PtBi2O5 (space group P1), spin polarization neglected | r2SCAN+rVV10 | atomic volume: 14.0 Å3/atom
IrSF (space group C2/m) | r2SCAN+rVV10 | theoretical electronic band gap: 1.16 eV
Co9MnZr2Lu4Si2 (space group P-3m1) | r²SCAN | net spin moment: 0.53 Bohr magnetons per atom
TaMnO4 (space group I41md) | r2SCAN+U (remark: not an altermagnet) | transport spin polarization for the optimal current direction: 0.00 % | maximal altermagnetic spin-splitting energy: 0.00 eV | mean altermagnetic band splitting: 0.000 eV
P3N5 (space group P21/c) | r²SCAN | density ρ: 3.09 g/cm³ | formation energy with respect to competing phases: 26 meV per atom | E_coh: 4.66 eV per atom [experimental value: P3N5 (γ, Imm2): density = 3.65 g/cm³]
IrNi2O5 (space group P-1) | r2SCAN+U | formation energy from the elements: -0.89 eV per atom
WTaAlO7 (space group C2/m) | r2SCAN+rVV10 | net spin moment: 0.00 Bohr magnetons per atom
InNiO3 (space group P21/c) | r2SCAN+U | net spin moment: 0.20 Bohr magnetons per atom
Pt3Cr3Te4 (space group Cmmm) | r²SCAN | shear modulus: 25 GPa | tensile modulus: 65 GPa
Pd4CoNb (space group Amm2) | r²SCAN | atomic volume: 14.7 Å3/atom
GdCo2Ga2 (space group I4/mmm) | r²SCAN | formation energy from the elements: -0.32 eV per atom
CuTi2SbO6 (space group P1) | r2SCAN+rVV10 | net spin moment: 0.00 Bohr magnetons per atom
Heusler SnMnRh2 | r²SCAN | shear modulus: 69 GPa | tensile modulus: 185 GPa
Pd2Fe2Ca3As4 (space group C2/m) | r²SCAN | maximum atomic magnetic moment μ_max: 2.96 μB | saturation magnetisation μ_0M_s: 0.00 T | abs(P(E_F)): 0.00 % | magnetic energy difference ΔE = E_other − E_FM (lowest-energy other order): -47 meV per magnetic atom
AlScP (space group P21/c) | r2SCAN+rVV10 | density ρ: 3.15 g/cm³ | formation energy with respect to competing phases: 66 meV per atom | E_coh: 4.91 eV per atom | density of states at the Fermi level: 0.21 per eV per atom
CaB2O4 (space group P63) | r²SCAN | net spin moment: 0.00 Bohr magnetons per atom
Cu3Si4CO12F2 (space group P-1) | r2SCAN+U+rVV10 | compression modulus: 53 GPa
NiPd5B (space group Cm) | r²SCAN | theoretical electronic band gap: 0.00 eV
BiAuSr2(331) slab (space group Fm-3m) | r2SCAN+rVV10 | γ_surf: 0.67 J/m^2
Si6B7P7H36 (space group R3m) | r²SCAN | formation energy from the elements: -0.11 eV per atom
Mn2LaGeSi (space group I4mm) | r²SCAN | maximum atomic magnetic moment μ_max: 3.63 μB | saturation magnetisation μ_0M_s: 0.00 T | abs(P(E_F)): 0.00 % | magnetic energy difference ΔE = E_other − E_FM (lowest-energy other order): -125 meV per magnetic atom
Ga5NiSr2Si (space group Amm2) | r²SCAN | formation energy from the elements: -0.48 eV per atom
TlGaSn7 (space group P-43m) | r2SCAN+rVV10 | density ρ: 6.25 g/cm³ | formation energy with respect to competing phases: 105 meV per atom | E_coh: 3.19 eV per atom | density of states at the Fermi level: 0.08 per eV per atom
OsSb2O6 (space group C2/c) | r²SCAN | shear modulus: 70 GPa | tensile modulus: 170 GPa
Hf2NiSrO6 (space group Pmn21) | r2SCAN+U | density ρ: 8.05 g/cm³ | formation energy with respect to competing phases: 101 meV per atom
Ni2Pd3Au (space group Pmma) | PBEsol+DMFT at 600 K with a fixed double counting | proportion of states on the magnetic ions at the poorer edge of the DMFT band gap, defined as 0 if the gap is absent or set by a broad band: 0.00 %
Ru2Ni2La2PbSrO12 (space group P-1) | r²SCAN (remark: the magnetic order is undecided) | maximum atomic magnetic moment μ_max: 1.62 μB | saturation magnetisation μ_0M_s: 0.00 T | magnetic energy difference ΔE = E_other − E_FM (lowest-energy other order): -8 meV per magnetic atom
BiSr3N (space group P63/mmc) | r²SCAN | atomic volume: 28.9 Å3/atom
TlGeSe3 (space group Cc) | r²SCAN | formation energy from the elements: -0.35 eV per atom
Ca2Si (space group Fm-3m) | r²SCAN | density ρ: 1.96 g/cm³ | E_coh: 3.49 eV per atom [experimental value: Ca2Si (PbCl2 type, Pnma): density = 2.17 g/cm³]
NiCo3 (space group I4/mmm) | r²SCAN | compression modulus: 217 GPa
WMn2Al2Si4 (space group I4/mmm), double counting: fixed, bands: pbesol, kelvin: 600 | PBEsol+DMFT at 600 K with a fixed double counting, paramagnetic | band gap of the paramagnetic state from DMFT: 0.0 eV | effective mass enhancement from dynamical mean-field theory: 1.43 | Sommerfeld coefficient γ per formula unit from DMFT: 9.7 mJ/(mol K²) | long-lived local magnetic moment (DMFT): 0.27 μB | highest DMFT-calculated instantaneous local moment along the quantization axis: 1.80 μB